Computed values

tetragonal La2Pt4ZnGa3 in P-4m2, #115, neutral Pt_Ga defect (5-fold site), 30 atoms per supercell, pure elements as reference
functional: PET-OMat-S (machine-learned potential)
defect formation enthalpy ΔH_f: 0.47 eV